First-principles data

Calculations on the reaction CCH2CH2CH(O)CHC* → CCHCH2CH(O)CHC* + H* on W(110) with harmonic transition-state theory on optB88-vdW//rev-vdW-DF2 (remark: the same calculation in rev-vdW-DF2 missed its lab check on barriers) yield a 200 °C forward rate constant, log10(k/s⁻¹) of 9.7, a 300 °C forward rate constant, log10(k/s⁻¹) of 10.3, a 400 °C forward rate constant, log10(k/s⁻¹) of 10.8 and a log10 of the backward rate constant in site⁻¹ s⁻¹ at 300 °C and unit coverages of 7.1.
Calculations on Ge-doped GaAs (F-43m, 3.4×10²⁰ cm⁻³, 1.56% of As sites substituted) (periodic array of neutral dopants, at the undoped r2SCAN lattice) with DFT-r2SCAN (remark: not checked against measurements) yield a change in Fermi level penetration into the valence band caused by the spin–orbit interaction (undoped host, rigid-band model, matched hole concentration) of 0.086 eV.
Calculations on the etch step *Mg + *OH + HCl(g) → *Mg-Cl + H2O(g) (HCl turning OH into H2O) on hydroxylated MgO(111), with 13.1 bridging OH per nm² (0.91 nm² cell) with r²SCAN+rVV10 yield a ZPVE term in ΔE_r (sep. reactants → sep. products) of 0.06 eV.
Calculations on a Ga atom (bonded to 5 O at 1.83 to 2.07 Å) in amorphous Ga-Zn-O with Ga:Zn = 2:1 (defect-free, quenched sample 2) with r²SCAN with semicore states (remark: such values missed their lab check; a learned potential made the glass) yield a nuclear quadrupole coupling constant C_Q of ⁷¹Ga of 10.2 MHz.
Calculations on an O atom (neighbours Ga at 1.84 Å (which has 4 O), Zn at 1.91 Å (4 O), Zn at 1.97 Å (5 O), In at 2.63 Å (4 O); H at 2.05 Å; 2.05 Å from the defect) at an O vacancy holding one H (charge -1; as H on metal; the missing O was bonded to 1 In, 2 Ga and 1 Zn; nearest metals Zn at 1.6 Å, In at 2.0 Å, Ga at 2.3 Å, In at 3.2 Å and Ga at 3.4 Å) in amorphous InGaZnO4 of low density (5.24 g/cm³) with HSE06 ΔSCF on r²SCAN geometries (remark: not checked against measurements; a learned potential made the glass; it may ionize in a larger cell; metals trap two of the electrons, and in HSE06 such forms are almost never as stable as charge +1; without the cell's charged background, about 0.2 eV higher per unit of positive charge) yield a ΔE_B(O 1s) with respect to the pristine-film O average of -0.53 eV.
With harmonic transition-state theory on RPBE//rev-vdW-DF2, we obtain for Al(CH3CH(CH2)CH3)2I* dissociation to Al(CH3CH(CH2)CH3)I* + CH3CH(CH2)CH3* on the Al/Sc termination of Al3Sc(111) (remark: an adsorbate has partly split) a 200 °C forward rate constant, log10(k/s⁻¹) of 4.1, a 300 °C forward rate constant, log10(k/s⁻¹) of 5.6 and a 400 °C forward rate constant, log10(k/s⁻¹) of 6.6.
With r²SCAN+rVV10, we obtain for Be/F co-substituted anatase TiO2 with 1 Be on the Ti sublattice and 2 F on the O sublattice per 8 f.u. (lowest arrangement found, stress-free, space group P1) (remark: not checked against measurements) an average Ti bond length of 1.935 angstrom, a Ti effective coordination number of 5.8, an average Be bond length of 1.560 angstrom and a Be effective coordination number of 3.
With PBEsol + defect scattering theory, we obtain for Cl on Ru's site in RuAl [Pm-3m] (remark: not checked against measurements) a dρ_0/dc (c → 0) of 12.3 μΩ cm per at.%.
With rev-vdW-DF2//r²SCAN+rVV10, we obtain for the reaction N-H* + Hf(OiPr)4 → N-Hf(OiPr)3* + iPrOH (Hf(OiPr)4 = tetraisopropoxohafnium) on amorphous Si3N4 with 4.3 NH2 and 4.3 NH per nm² (2.33 nm² cell) (remark: r2SCAN+rVV10 missed its lab check on barriers; its edge-sharing tetrahedra may be unusually reactive; one patch of a glass that a learned potential made; the slab has a lower form) an activation barrier relative to the adsorbed state of 0.85 eV and an E_TS relative to the separated reactants of -0.87 eV.
With harmonic transition-state theory on r²SCAN+rVV10//rev-vdW-DF2, we obtain for the loss of one H atom from adsorbed CH3C(CH2)O to the Cu(111) surface, leaving CH3C(CH)O* and H* (remark: the same calculation in rev-vdW-DF2 missed its lab check on barriers) a 200 °C forward rate constant, log10(k/s⁻¹) of 2.9, a 300 °C forward rate constant, log10(k/s⁻¹) of 4.7, a 400 °C forward rate constant, log10(k/s⁻¹) of 5.9 and a log10 of the backward rate constant in site⁻¹ s⁻¹ at 300 °C and unit coverages of 6.4.
With r²SCAN+rVV10, we obtain for Gd,Ti-codoped m-Hf0.5Zr0.5O2 (P21/c), 12.5% Gd and 6.25% Ti per cation site, compensating V_O on 3.12% of O sites (stress-free, one quasi-random Hf13Zr13Gd4Ti2O62 cell) (remark: not checked against measurements) a shortest lattice parameter of the pseudocubic cell of 5.156 angstrom, a middle pseudocubic lattice parameter of 5.237 angstrom and a longest pseudocubic lattice constant of 5.268 angstrom.
Calculations on the gas-phase dissociation AlMe(OiPr)⁻ → Al(OiPr) + CH3⁻ with ωB97M-V//ωB97X-D3(BJ) (remark: not checked against measurements) yield a 0 K dissociation energy of 2.39 eV.
Calculations on the reaction Sc(acac)* → Sc* + acac* on Sc/Si-terminated ScSi(010) (axes c < a < b) (acac: acetylacetonate) with harmonic transition-state theory on r²SCAN+rVV10//rev-vdW-DF2 (remark: the same calculation in rev-vdW-DF2 missed its lab check on barriers; the program warned about an electronic state) yield a 200 °C forward rate constant, log10(k/s⁻¹) of -14.1, a 300 °C forward rate constant, log10(k/s⁻¹) of -9.2, a 400 °C forward rate constant, log10(k/s⁻¹) of -5.7 and a log10 of the backward rate constant in site⁻¹ s⁻¹ at 300 °C and unit coverages of 11.6.
With r²SCAN with HSE06 band edges, we obtain for a Sb atom occupying a Cu lattice site (Sb(Cu)) in cuprite Cu2O (remark: a charge may not be stable) a lowest thermodynamically stable charge state of -2 e.
Calculations on the reaction AlH(Me-amd)* → Al(Me-amd)* + H* on Al/Rh-terminated RhAl(110) (Me-amd: N,N'-dimethylacetamidinate) with harmonic transition-state theory on optB88-vdW//rev-vdW-DF2 (remark: the same calculation in rev-vdW-DF2 missed its lab check on barriers) yield a 200 °C forward rate constant, log10(k/s⁻¹) of 12.8, a 300 °C forward rate constant, log10(k/s⁻¹) of 12.9, a 400 °C forward rate constant, log10(k/s⁻¹) of 12.9 and a log10 of the backward rate constant in site⁻¹ s⁻¹ at 300 °C and unit coverages of 12.6.
With transition-state theory on rev-vdW-DF2//r²SCAN+rVV10, we obtain for tetrakis(dimethylamido)hafnium adsorbed on a full inhibitor layer of butanethiol (bound by BuSH → C4H9S* + ½ H2; 5.6 per nm²) on TiN (100), bare (1.78 nm² cell, gas at 10 Pa) (remark: not checked against measurements; its electronic state is in doubt; the reference layer relaxed to a lower form; with estimated vibrations) a log10 of the equilibrium fractional coverage of the molecular (non-dissociated) precursor state at 250 °C, ignoring its reactions of -11.5.